{"compound": "CaWO₄", "space_group": "P2/c", "system": "(100) plane strained biaxially by +1.6%, remaining dimensions unchanged", "method": "r²SCAN", "strain energy [meV per atom]": 4.703, "average in-plane normal stress (+ tensile, − compressive) [GPa]": 3.567}
{"compound": "wurtzite BeS", "space_group": "P6₃mc", "system": "(0001) biaxial strain, ε = -1%", "method": "AM05", "strain energy [meV per atom]": 2.121, "average in-plane normal stress (+ tensile, − compressive) [GPa]": -2.375}
{"compound": "Pb₂SnSSe₂", "space_group": "P3̄m1", "system": "(101̄0) biaxial strain, ε = +2%", "method": "BEEF-vdW", "strain energy [meV per atom]": 5.531, "average in-plane normal stress (+ tensile, − compressive) [GPa]": 1.508}
{"compound": "ordered Sn₀.₅Ge₀.₅", "space_group": "P6̄m2", "system": "[0001] axis strained uniaxially by -3%", "method": "GFN1-xTB (tight binding)", "strain energy [meV per atom]": 7.024, "stress along the uniaxial loading direction (positive for tension) [GPa]": -2.555}
{"compound": "SeO2", "space_group": "P42/mbc", "system": "-1% biaxial strain in the (001) plane", "method": "rVV10", "strain energy [meV per atom]": 0.598, "average in-plane normal stress (+ tensile, − compressive) [GPa]": -0.653}
{"compound": "WZ InP", "system": "[11̄00] axis strained uniaxially by +0.5%", "method": "MACE-MPA-0 (machine-learned potential)", "strain energy [meV per atom]": 0.152, "stress along the uniaxial loading direction (positive for tension) [GPa]": 0.366}
{"compound": "2H-SiC", "space_group": "P6₃mc", "system": "under uniaxial strain of -4.5% in the [0001] direction, other dimensions fixed", "method": "Vashishta (force field)", "strain energy [meV per atom]": 24.09, "stress along the uniaxial loading direction (positive for tension) [GPa]": -15.85}
{"compound": "Y₂CN₂O₂", "space_group": "P3̄m1", "system": "strained +6.75% in shear between [112̄0] and [11̄00]", "method": "SevenNet-l3i5 (machine-learned potential)", "strain energy [meV per atom]": 9.076, "stress in shear [GPa]": 2.986}
{"compound": "orthorhombic Bi₂SiO₅", "space_group": "Cmc2₁", "system": "[100] axis strained uniaxially by -2%", "method": "optB88-vdW", "strain energy [meV per atom]": 1.861, "stress along the uniaxial loading direction (positive for tension) [GPa]": -2.053}
{"compound": "MgZnSeTe", "space_group": "R3m", "system": "+0.8% biaxial strain in the (0001) plane", "method": "SevenNet-l3i5 (machine-learned potential)", "strain energy [meV per atom]": 1.034, "average in-plane normal stress (+ tensile, − compressive) [GPa]": 0.719}
{"compound": "chalcopyrite AgTlSe₂", "system": "(100) plane strained biaxially by -2.25%, remaining dimensions unchanged", "method": "r²SCAN", "strain energy [meV per atom]": 9.562, "average in-plane normal stress (+ tensile, − compressive) [GPa]": -2.449}
{"compound": "AlGa₂P₂Sb", "space_group": "Cm", "system": "(100) biaxial strain, ε = -2%", "method": "PET-OMAD-S (machine-learned potential)", "strain energy [meV per atom]": 8.010, "average in-plane normal stress (+ tensile, − compressive) [GPa]": -2.861}
{"compound": "ordered Cd₀.₂₅Zn₀.₇₅O", "space_group": "R3m", "system": "(112̄0) biaxial strain, ε = -0.8%", "method": "Hartree-Fock", "strain energy [meV per atom]": 1.271, "average in-plane normal stress (+ tensile, − compressive) [GPa]": -1.911}
{"compound": "PtAu₅", "space_group": "Cmmm", "system": "(100) biaxial strain, ε = -2.4%", "method": "EAM (force field)", "strain energy [meV per atom]": 8.158, "average in-plane normal stress (+ tensile, − compressive) [GPa]": -2.755}
{"compound": "TiAg", "space_group": "Pmma", "system": "(010) biaxial strain, ε = +2.4%", "method": "EAM (force field)", "strain energy [meV per atom]": 11.31, "average in-plane normal stress (+ tensile, − compressive) [GPa]": 4.200}
{"compound": "tetragonal BaO2", "space_group": "I4/mmm", "system": "-1% uniaxial strain along [100]", "method": "GGA-PBEsol", "strain energy [meV per atom]": 0.583, "stress along the uniaxial loading direction (positive for tension) [GPa]": -1.000}
{"compound": "InGa4P3Sb2", "space_group": "R3m", "system": "+1.5% biaxial strain in the (0001) plane", "method": "r2SCAN+D3(BJ)-ATM", "strain energy [meV per atom]": 4.997, "average in-plane normal stress (+ tensile, − compressive) [GPa]": 2.131}
{"compound": "MgInBr2Cl", "space_group": "P4/mmm", "system": "+1% uniaxial strain along [110]", "method": "DFT-LDA", "strain energy [meV per atom]": 0.292, "stress along the uniaxial loading direction (positive for tension) [GPa]": 0.410}
{"compound": "ordered Mg₀.₄Cd₀.₆S₀.₆Te₀.₄", "space_group": "R3m", "system": "[112̄0] axis strained uniaxially by -1.6%", "method": "r²SCAN", "strain energy [meV per atom]": 1.083, "stress along the uniaxial loading direction (positive for tension) [GPa]": -0.775}
{"compound": "ZrAuCu₄", "space_group": "F4̄3m", "system": "(111) biaxial strain, ε = -1.6%", "method": "PET-MAD-S 1.6 (machine-learned potential)", "strain energy [meV per atom]": 6.066, "average in-plane normal stress (+ tensile, − compressive) [GPa]": -4.557}
{"compound": "cubic Na₃Sb", "space_group": "Fm3̄m", "system": "[001] axis strained uniaxially by +1%", "method": "vdW-DF-cx", "strain energy [meV per atom]": 0.104, "stress along the uniaxial loading direction (positive for tension) [GPa]": 0.108}
{"compound": "HfThCl₈", "space_group": "I4̄m2", "system": "(110) biaxial strain, ε = +1.5%", "method": "PET-OMat-S (machine-learned potential)", "strain energy [meV per atom]": 1.606, "average in-plane normal stress (+ tensile, − compressive) [GPa]": 0.637}
{"compound": "Cu₂CdGeSeTe₃", "space_group": "Cm", "system": "(001) biaxial strain, ε = +1.5%", "method": "r²SCAN", "strain energy [meV per atom]": 2.339, "average in-plane normal stress (+ tensile, − compressive) [GPa]": 0.902}
{"compound": "Al₃As₂Sb", "space_group": "P3m1", "system": "(0001) biaxial strain, ε = +2%", "method": "r²SCAN", "strain energy [meV per atom]": 8.954, "average in-plane normal stress (+ tensile, − compressive) [GPa]": 2.814}
{"compound": "ZnO", "system": "strained +3.6% in shear between [11̄00] and [112̄0]", "method": "CHGNet 0.3.0 (machine-learned potential)", "strain energy [meV per atom]": 1.595, "stress in shear [GPa]": 1.141}
{"compound": "4H-ZnS", "system": "[0001] axis strained uniaxially by +1%", "method": "DFT-LDA", "strain energy [meV per atom]": 0.688, "stress along the uniaxial loading direction (positive for tension) [GPa]": 1.386}
{"compound": "roquesite (CuInS₂)", "system": "(001) biaxial strain, ε = +1.5%", "method": "r²SCAN", "strain energy [meV per atom]": 2.114, "average in-plane normal stress (+ tensile, − compressive) [GPa]": 1.053}
{"compound": "Cu₃Sn", "space_group": "P6₃/mmc", "system": "(0001) biaxial strain, ε = +2%", "method": "DFT-LDA", "remark": "doubtful", "strain energy [meV per atom]": 5.712}
{"compound": "B3 BeTe", "system": "[110] axis strained uniaxially by -2.25%", "method": "GFN1-xTB (tight binding)", "strain energy [meV per atom]": 5.265, "stress along the uniaxial loading direction (positive for tension) [GPa]": -3.540}
{"compound": "moganite (SiO₂)", "system": "(100) biaxial strain, ε = +3%", "method": "TM", "strain energy [meV per atom]": 3.428, "average in-plane normal stress (+ tensile, − compressive) [GPa]": 1.795}
{"compound": "Au", "system": "[001] axis strained uniaxially by +1.5%", "method": "EAM (force field)", "strain energy [meV per atom]": 0.665, "stress along the uniaxial loading direction (positive for tension) [GPa]": 0.928}
{"compound": "CaGe₄O₉", "space_group": "C2", "system": "(010) biaxial strain, ε = -0.5%", "method": "MACE-MPA-0 (machine-learned potential)", "strain energy [meV per atom]": 0.416, "average in-plane normal stress (+ tensile, − compressive) [GPa]": -1.060}